Computed values

Crystal & Case & Method & Remark & Potential energy of interaction with the atoms 0.7 Å apart [eV] & Potential energy of interaction with the atoms 0.8 Å apart [eV] & Potential energy of interaction with the atoms 0.9 Å apart [eV] & Potential energy of interaction with the atoms 1 Å apart [eV] & Potential energy of interaction with the atoms 1.1 Å apart [eV] & Potential energy of interaction with the atoms 1.2 Å apart [eV] \\
\hline
an isolated pair of neutral C and Si atoms & lowest electronic state found, relative to the separate atoms & scalar-relativistic LDA & not checked against measurements & 83.36 & 52.84 & 33.03 & 19.09 & 9.394 & 3.014 \\